Computed values

IrP2 (space group Fdd2) was studied in r²SCAN, where its formation energy equals -0.82 eV per atom. Within r²SCAN, Zn6GeO8 (space group P-42m) is found to have a formation energy of -1.65 eV per atom. Nb₂O₃F₃ (space group R3̄m) was studied in r²SCAN, where its formation energy equals -3.14 eV per atom. Within r²SCAN, CaMg₅Au (space group Cmcm) is found to have a formation energy of -0.29 eV per atom. IrBO3 (space group P63/m) was studied in HSE06, where its formation energy equals -1.38 eV per atom. LiBaF3 (space group Pm-3m) was studied in HSE06, where its formation energy equals -3.63 eV per atom. Within PBEsol, BiSc₂GeO₂ (space group P4/nmm) is found to have a formation energy of -2.13 eV per atom. BeAl₂Se₄ (space group I4̄2m) was studied in r2SCAN+rVV10, where its formation energy equals -0.99 eV per atom. Within r2SCAN+U, BeScAlO4 (space group Pnma) (no spin) is found to have a formation energy of -3.50 eV per atom. Pb₂ZrGeO₆ (space group R3m) was studied in r²SCAN, where its formation energy equals -2.14 eV per atom. Within r2SCAN+U, NaMo2O6 (space group P4/n) is found to have a formation energy of -1.99 eV per atom. Within r²SCAN, Hf₂GaC (space group P6₃/mmc) is found to have a formation energy of -0.86 eV per atom. Within r2SCAN+rVV10, HgIn₄Te₃ (space group P2/c) is found to have a formation energy of -0.29 eV per atom. Within r²SCAN, Ba₃Au₃InO₆ (space group R3̄m) is found to have a formation energy of -1.70 eV per atom. CaZnTi2O6 (space group P42mc) was studied in r2SCANh, where its formation energy equals -3.07 eV per atom. ZrPtGe (space group F4̄3m) was studied in r²SCAN, where its formation energy equals -1.12 eV per atom. Na₃SbSe₃ (space group P2₁3) was studied in r2SCAN+rVV10, where its formation energy equals -0.99 eV per atom. Within r²SCAN, SrAc₂H₄S₂ (space group I4/mmm) is found to have a formation energy of -1.42 eV per atom. Experimentally, Na3AlF6 (cryolite, monoclinic, P21/c) has a formation enthalpy of -3297 kJ/mol (298 K). Within r²SCAN, sodium aluminum hexafluoride (Na₃AlF₆) (space group R3) is found to have a formation energy of -3.39 eV per atom. Tm4PtAl (space group F-43m) was studied in r²SCAN, where its formation energy equals -0.74 eV per atom. Within r2SCAN+rVV10, Ba₄Bi₂O (space group I4mm) is found to have a formation energy of -1.73 eV per atom. InSbTe₃ (space group R3m) was studied in r2SCAN+rVV10, where its formation energy equals -0.23 eV per atom. As measured, AuCl (I41/amd) has a formation enthalpy of -34.7 kJ/mol (298.15 K). Within r2SCAN+rVV10, aurous chloride (AuCl) (space group F4̄3m) is found to have a formation energy of 0.12 eV per atom. Within r²SCAN, PbZr₂SnSe₆ (space group R3̄) is found to have a formation energy of -1.11 eV per atom. Within r²SCAN, MgV₂F₆ (space group C2/m) is found to have a formation energy of -3.27 eV per atom. Within r²SCAN, CoNi₄Pd₄ (space group I4/mmm) is found to have a formation energy of 0.04 eV per atom. AgBi3O6 (space group P21/c) was studied in r²SCAN, where its formation energy equals -0.97 eV per atom. As measured, B3O3F3 (phase not stated) has a formation enthalpy of -2454 kJ/mol (298.15 K, solution calorimetry). boron fluoride oxide (BOF) (space group Pnma) was studied in r²SCAN, where its formation energy equals -2.73 eV per atom. As measured, NdAlO3 (R-3c) has a formation enthalpy of -1794.1 kJ/mol (perovskite, 298 K). Within r²SCAN, rhombohedral neodymium aluminum oxide is found to have a formation energy of -3.60 eV per atom. Within r2SCAN+rVV10, Al₂V₂S₅ (space group R3m) is found to have a formation energy of -1.28 eV per atom. Within r²SCAN, Mg₅Ga₆O₁₄ (space group P1̄) is found to have a formation energy of -2.45 eV per atom. When BN (phase not stated) is measured, the formation enthalpy is -254.1 kJ/mol (298 K). boron nitride (BN) (space group Pm3̄n) was studied in r²SCAN, where its formation energy equals 0.12 eV per atom.